When the reaction HfCp(NMe2)3 → C11H22HfN3* + H* (by C-H scission; HfCp(NMe2)3 = (cyclopentadienyl)tris(dimethylamido)hafnium) at a full inhibitor layer of aniline (bound by aniline → C6H6N* + ½ H2; 5.4 per nm²) on bare copper(111) (10 Pa gas pressure, 1.48 nm² cell) is calculated with transition-state theory on rev-vdW-DF2//r²SCAN+rVV10 (remark: not checked against measurements; a surface atom is drawn up, over an unknown barrier; from a constrained structure, not a true saddle; with estimated vibrations), the log10(k/s⁻¹) from the adsorbed state at 250 °C is -15.6.
When the reaction Si-H* + PH2(tBu) → Si-PH(tBu)* + H2 (PH2(tBu) = (tert-butyl)phosphine) on H-passivated Si(100)-2×1 with each dimer atom bonded to one H (10 Pa gas pressure, 1.18 nm² cell) is calculated with transition-state theory on HSE06-D3(BJ)//r²SCAN+rVV10 (remark: r2SCAN+rVV10 missed its lab check on sticking probabilities; with estimated vibrations), the log10(k/s⁻¹) from the adsorbed state at 250 °C is -5.1.
We ran transition-state theory on rev-vdW-DF2//r²SCAN+rVV10 on the reaction MoO2Br2 → MoO2Br2* (in which the surface's Si-N bond parts) on NH2/NH-terminated amorphous Si3N4 (4.3 NH2/nm², 4.3 NH/nm²) (10 Pa gas pressure, 1.16 nm² cell) (remark: this method missed its lab check on sticking probabilities; its edge-sharing tetrahedra may be unusually reactive; one patch of a glass that a learned potential made; the slab has a lower form; with estimated vibrations) and found that its log10(k/s⁻¹) from the adsorbed state at 250 °C is 2.9.
We ran transition-state theory on optB88-vdW//r²SCAN+rVV10 on the reaction aniline → aniline* (which only swaps a proton with the surface) on amorphous TiO2 with 4.1 OH/nm² (10 Pa gas pressure, 1.46 nm² cell) (remark: r2SCAN+rVV10 missed its lab check on sticking probabilities; one patch of a glass that a learned potential made; the saddle may be that of another motion; the step only swaps a proton, and leaves the molecule whole; with estimated vibrations) and found that its log10(k/s⁻¹) from the adsorbed state at 250 °C is 1.3.
When the reaction MoCp2H2 → MoH(C5H5)2* + H* (MoCp2H2 = bis(cyclopentadienyl)dihydridomolybdenum) at a full inhibitor layer of bis(dimethylamino)dimethylsilane (bound by SiMe2(NMe2)2 → SiC4H12N* + C2H6N*; 1.3 per nm²) on bare tungsten(110) (10 Pa gas pressure, 1.48 nm² cell) is calculated with transition-state theory on rev-vdW-DF2//r²SCAN+rVV10 (remark: not checked against measurements; from a constrained structure, not a true saddle; the inhibitors move aside, over an unknown barrier; the top may be a constrained point on the way into the layer; with estimated vibrations), the log10(k/s⁻¹) from the adsorbed state at 250 °C is -7.5.
When the reaction RuCpEt(CO)2 → Ru(C5H5)Et(CO)* + CO (RuCpEt(CO)2 = dicarbonyl(cyclopentadienyl)(ethyl)ruthenium) at a full inhibitor layer of acetic acid (bound by AcOH + OH* → C2H3O2* + H2O; 0.7 per nm²) on methylated a-SiO2 (SiOCH model) with 2.8 Si-CH3 and 1.4 OH per nm² (10 Pa gas pressure, 1.45 nm² cell) is calculated with transition-state theory on rev-vdW-DF2//r²SCAN+rVV10 (remark: not checked against measurements; from a constrained structure, not a true saddle; one patch of a glass that a learned potential made; the slab may have a lower form; with estimated vibrations), the log10(k/s⁻¹) from the adsorbed state at 250 °C is -9.1.
When the reaction [C5H9O2]* + Hf(NMe2)4 → NMe2* + [C5H9O2]Hf(NMe2)3* (Hf(NMe2)4 = tetrakis(dimethylamido)hafnium) at a full inhibitor layer of pivalic acid (bound by tBuCOOH → C5H9O2* + ½ H2; 3.8 per nm²) on bare ruthenium(0001) (10 Pa gas pressure, 1.57 nm² cell) is calculated with transition-state theory on rev-vdW-DF2//r²SCAN+rVV10 (remark: not checked against measurements; with estimated vibrations), the log10(k/s⁻¹) from the adsorbed state at 250 °C is -14.5.
When the reaction MoCl5 → MoCl4* + Cl* at a full inhibitor layer of acetic acid (bound by AcOH + OH* → C2H3O2* + H2O; 3.9 per nm²) on amorphous Ta2O5 with 4.7 OH/nm² (10 Pa gas pressure, 1.27 nm² cell) is calculated with transition-state theory on optB88-vdW//r²SCAN+rVV10 (remark: not checked against measurements; a lower path may exist; from a constrained structure, not a true saddle; one patch of a glass that a learned potential made; the reference layer relaxed to a lower form; the slab has a lower form; the top may be a constrained point on the way into the layer; with estimated vibrations), the log10(k/s⁻¹) from the adsorbed state at 400 °C is 2.9.
We ran transition-state theory on optB88-vdW//r²SCAN+rVV10 on the reaction O-H* + MoOCl4 → O-MoOCl3* + HCl at a full inhibitor layer of aniline (bound by aniline + OH* → C6H6N* + H2O; 4.5 per nm²), less one molecule per cell, on amorphous Al2O3 with 7.2 OH/nm² (10 Pa gas pressure, 1.11 nm² cell) (remark: not checked against measurements; from a constrained structure, not a true saddle; one patch of a glass that a learned potential made; the slab has a lower form; the true top may be higher; with estimated vibrations) and found that its log10(k/s⁻¹) from the adsorbed state at 400 °C is -0.7.
When the reaction O-H* + HfCl4 → O-HfCl3* + HCl at a full inhibitor layer of butylamine (bound by BuNH2 + OH* → C4H10N* + H2O; 4.2 per nm²) on amorphous HfO2 with 6.7 OH/nm² (10 Pa gas pressure, 1.19 nm² cell) is calculated with transition-state theory on HSE06-D3(BJ)//r²SCAN+rVV10 (remark: not checked against measurements; from a constrained structure, not a true saddle; one patch of a glass that a learned potential made; the top may be a constrained point on the way into the layer; with estimated vibrations), the log10(k/s⁻¹) from the adsorbed state at 250 °C is 9.0.
When the reaction SiH2Cl2 → SiH2Cl* + Cl* (opening one of the surface's Si-Ge bonds) on Si0.5Ge0.5(100)-(2×1) with the dangling bond of each dimer atom saturated by one Cl (10 Pa gas pressure, 1.22 nm² cell) is calculated with transition-state theory on rev-vdW-DF2//r²SCAN+rVV10 (remark: this method missed its lab check on sticking probabilities; a lower path may exist; one random arrangement of the alloy; with estimated vibrations), the log10(k/s⁻¹) from the adsorbed state at 250 °C is -9.7.
When the reaction Ru(PhEt)(Et-chd) → Ru(PhEt)* + Et-chd* (Ru(PhEt)(Et-chd) = (1-ethyl-1,4-cyclohexadiene)(ethylbenzene)ruthenium) at a full inhibitor layer of trimethoxy(propyl)silane (bound by Si(nPr)(OMe)3 → SiC5H13O2* + CH3O*; 1.7 per nm²) on clean TiN(100) (10 Pa gas pressure, 1.78 nm² cell) is calculated with transition-state theory on rev-vdW-DF2//r²SCAN+rVV10 (remark: not checked against measurements; from a constrained structure, not a true saddle; its electronic state is in doubt; with estimated vibrations), the log10(k/s⁻¹) from the adsorbed state at 250 °C is -30.5.